DFT results

rSCAN predicts that the hafnium zirconium oxide HfZr$_{3}$O$_{8}$ [No. 38] (+1% biaxial strain in the (010) plane) has a calculated E$_{g}$ of 4.64 eV.
DFT-PBEsol gives a sheet of Pb2SSe (remark: doubtful) a conduction band minimum below the vacuum level of 3.17 eV.
PBE+D3(BJ) predicts that Bi$_{4}$S$_{3}$Te$_{3}$ [No. 8] (+1.6% biaxial strain in the (100) plane) has a hole effective mass (harmonic mean over directions) of 0.338 m₀, an energy difference ΔE with respect to the unstrained lattice of 3.365 meV per atom and an average in-plane stress (σ$_{xx}$ + σ$_{yy}$)/2 (tensile > 0) of 1.150 GPa.
DFT-PBE gives orthorhombic LuYAl₂O₆ [Imm2] an electron effective mass m* of 0.79 m₀.
DFT-PBEsol predicts that Co$_{3}$Ge$_{2}$Se$_{2}$ [No. 166] (-1.2% uniaxial strain along [0001]) has a mean lateral strain ε$_{lat}$ of 0.340 %.
HSE06@PBE gives HZO (HfZrO$_{4}$) [No. 7] (-1.5% biaxial strain in the (001) plane) a calculated E$_{g}$ (direct) of 6.206 eV.
PET-MAD-S 1.6+D3(BJ) (machine-learned potential) predicts that Br$_{2}$Cl$_{3}$F$_{3}$ [No. 8] has a minimum optical phonon frequency ω$_{min}$ at the Γ point (imaginary modes negative) of 22.47 cm^-1.
When Sb2S3 (stibnite, Pnma) is measured, the formation enthalpy is -151.4 kJ/mol (298.15 K). MACE-MPA-0 (machine-learned potential) predicts that Sb2S3 [C2/m] (remark: doubtful: it includes the strain energy of another functional's geometry) has a formation enthalpy of -0.19 eV atom⁻¹.